formula & space group & case & theory & remark & result \\
\hline
Fe7Ni2 & P-3m1 & +1.2% biaxial strain in the (0001) plane & BEEF-vdW & - & density of electronic states g(E) within roughly 0.2 eV on either side of the Fermi level 1.066 states/eV per atom; electron spin polarization in an energy window around E_F -72.34 %; largest on-site spin moment 2.661 μB \\
L12 Pd3V & - & +1% biaxial strain in the (001) plane & r²SCAN-L & - & density of electronic states g(E) within roughly 0.2 eV on either side of the Fermi level 0.976 states/eV per atom; electron spin polarization in an energy window around E_F 71.67 %; largest on-site spin moment 1.559 μB; ΔE vs. the undeformed cell 0.918 meV atom⁻¹; average in-plane stress (tensile positive) 2.086 GPa \\
InCsTe & #63 & - & r²SCAN+rVV10 & - & density of electronic states g(E) within roughly 0.2 eV on either side of the Fermi level 0.083 states/eV per atom \\
W2NbGe2Si4 & #42 & - & HSE12+SOC & - & density of electronic states g(E) within roughly 0.2 eV on either side of the Fermi level 0.223 states/eV per atom \\
Pd6FeMg & #123 & -2% biaxial strain in the (001) plane & DFT-r2SCAN & - & density of electronic states g(E) within roughly 0.2 eV on either side of the Fermi level 0.744 states/eV per atom; electron spin polarization in an energy window around E_F -26.49 %; largest on-site spin moment 3.442 μB \\
Ti5In & Cmmm & +0.75% uniaxial strain along [010] & AM05 & - & density of electronic states g(E) within roughly 0.2 eV on either side of the Fermi level 1.379 states/eV per atom \\
Hf2S2SeTe & #8 & at 1 GPa & DFT (LDA) & - & density of electronic states g(E) within roughly 0.2 eV on either side of the Fermi level 0.096 states/eV per atom \\
Mo4AlGeC2 & P-6m2 & +2.4% biaxial strain in the (10-10) plane, other dimensions held & r²SCAN+rVV10 & - & density of electronic states g(E) within roughly 0.2 eV on either side of the Fermi level 0.580 states/eV per atom; ΔE vs. the undeformed cell 23.11 meV atom⁻¹; average in-plane stress (tensile positive) 10.93 GPa \\
ZnNi4Sc & #216 & - & DFT-HSE06 & - & density of electronic states g(E) within roughly 0.2 eV on either side of the Fermi level 0.392 states/eV per atom \\
CuAgNiCo & #25 & - & PBEsol+SOC & - & density of electronic states g(E) within roughly 0.2 eV on either side of the Fermi level 1.123 states/eV per atom; largest on-site spin moment 1.722 μB; max. abs. orbital moment on a single atom 0.127 μB \\
PdRhCaGe2 & #119 & - & DFT-PBEsol & - & density of electronic states g(E) within roughly 0.2 eV on either side of the Fermi level 0.553 states/eV per atom; G_Hill 42.23 GPa; Hill Young's modulus E_H 112.0 GPa; C11 150.9 GPa; C12 68.85 GPa; C13 92.39 GPa \\
Ni2CuSn & F-43m & - & DFT-PBEsol & - & density of electronic states g(E) within roughly 0.2 eV on either side of the Fermi level 0.547 states/eV per atom; Fermi velocity averaged over the Fermi surface 6.237 10⁵ m/s \\
Ir3La4Ge & #25 & at 6 GPa & vdW-DF-C09 & - & density of electronic states g(E) within roughly 0.2 eV on either side of the Fermi level 0.543 states/eV per atom \\
Sc6TeSe & Amm2 & +2% biaxial strain in the (001) plane & DFT-r2SCAN & doubtful: the average over energy may be far from the value at the Fermi level itself, and can even change the other way & density of electronic states g(E) within roughly 0.2 eV on either side of the Fermi level 1.129 states/eV per atom \\
ordered Zr0.5Ti0.5Ag4 & #12 & - & DFT-r2SCAN & - & density of electronic states g(E) within roughly 0.2 eV on either side of the Fermi level 0.482 states/eV per atom; G_Hill 33.86 GPa; Hill Young's modulus E_H 92.16 GPa; Poisson's ratio (Hill) 0.361; aggregate compressional wave velocity V_P 4.052 km s⁻¹; shear sound speed (polycrystalline) 1.891 km s⁻¹ \\
AlNiCoNb & #216 & - & SOGGA11 & - & density of electronic states g(E) within roughly 0.2 eV on either side of the Fermi level 1.083 states/eV per atom; Fermi velocity averaged over the Fermi surface 2.013 10⁵ m/s; electron spin polarization in an energy window around E_F -23.89 %; largest on-site spin moment 0.493 μB; magnetocrystalline anisotropy energy (positive for an easy axis) 0.000 meV atom⁻¹; E_MCA/V (easy axis positive) 0.000 MJ/m³ \\
BaCuTe2 & P4/nmm & -0.5% biaxial strain in the (001) plane & v2-sregTM & - & density of electronic states g(E) within roughly 0.2 eV on either side of the Fermi level 0.210 states/eV per atom \\
IrBa2O4 & #139 & - & DFT-HSE06 & doubtful: the cells may be in different spin or electronic states, so their differences needn't come from the stated change & density of electronic states g(E) within roughly 0.2 eV on either side of the Fermi level 0.394 states/eV per atom; C11 157.2 GPa; C12 211.5 GPa \\
CoNb2 & #164 & on the lattice of Nb2Ru & SCAN+rVV10 & - & density of electronic states g(E) within roughly 0.2 eV on either side of the Fermi level 0.774 states/eV per atom; electron spin polarization in an energy window around E_F 22.63 %; largest on-site spin moment 1.685 μB \\
MoTiGaC & P-3m1 & - & DFT-HSE06 & - & density of electronic states g(E) within roughly 0.2 eV on either side of the Fermi level 0.205 states/eV per atom \\
Pd3Si4 & #166 & - & HLE17 & - & density of electronic states g(E) within roughly 0.2 eV on either side of the Fermi level 0.376 states/eV per atom \\
Pd3Ni2Co4 & #71 & - & DFT-r2SCAN & - & density of electronic states g(E) within roughly 0.2 eV on either side of the Fermi level 0.676 states/eV per atom; electron spin polarization in an energy window around E_F -60.60 %; largest on-site spin moment 2.088 μB \\
Cu2Pt2Co & #164 & -2.4% uniaxial strain along [0001] & DFT-PBEsol & - & density of electronic states g(E) within roughly 0.2 eV on either side of the Fermi level 0.803 states/eV per atom; electron spin polarization in an energy window around E_F -52.82 %; largest on-site spin moment 1.817 μB; orbital magnetic moment of the most magnetic element 0.104 μB; ΔE vs. the undeformed cell 6.991 meV atom⁻¹; applied uniaxial stress (σ > 0 for tension) -7.244 GPa \\
YGaSnSi & P4/mmm & +2% biaxial strain in the (110) plane & r²SCAN+D3(BJ)-ATM & - & density of electronic states g(E) within roughly 0.2 eV on either side of the Fermi level 0.379 states/eV per atom; ΔE vs. the undeformed cell 7.349 meV atom⁻¹; average in-plane stress (tensile positive) 2.723 GPa \\
CrTi3C2N2 & P-6m2 & on the lattice of CrMo3C2N2 & DFT-PBEsol & - & density of electronic states g(E) within roughly 0.2 eV on either side of the Fermi level 0.738 states/eV per atom \\
Hf2CN & C2/m & at 1.5 GPa & WC & - & density of electronic states g(E) within roughly 0.2 eV on either side of the Fermi level 0.227 states/eV per atom \\
Sr2Ti2Sb2OF2 & I4/mmm & - & DFT-PBEsol & - & density of electronic states g(E) within roughly 0.2 eV on either side of the Fermi level 0.404 states/eV per atom \\
PbAg2CaSSe3 & #1 & at 2 GPa & r²SCAN-L & - & density of electronic states g(E) within roughly 0.2 eV on either side of the Fermi level 0.475 states/eV per atom \\
Lu3TlC & Pm-3m & - & DFT-r2SCAN & - & density of electronic states g(E) within roughly 0.2 eV on either side of the Fermi level 0.081 states/eV per atom; G_Hill 81.96 GPa; Hill Young's modulus E_H 190.9 GPa; C11 215.8 GPa; C12 34.32 GPa; C44 76.59 GPa \\
Mn2WMgB4 & #47 & - & DFT-PBEsol & - & density of electronic states g(E) within roughly 0.2 eV on either side of the Fermi level 0.520 states/eV per atom; G_Hill 139.6 GPa; Hill Young's modulus E_H 339.9 GPa; Poisson's ratio (Hill) 0.217; aggregate compressional wave velocity V_P 7.013 km s⁻¹; shear sound speed (polycrystalline) 4.215 km s⁻¹ \\
Sn2NbSe2S4 & #12 & - & r²SCAN+D3(BJ)-ATM & - & density of electronic states g(E) within roughly 0.2 eV on either side of the Fermi level 0.229 states/eV per atom \\
Mo & Im-3m & -2.25% biaxial strain in the (111) plane, other dimensions held & TPSS & - & density of electronic states g(E) within roughly 0.2 eV on either side of the Fermi level 0.591 states/eV per atom; Fermi velocity averaged over the Fermi surface 8.312 10⁵ m/s \\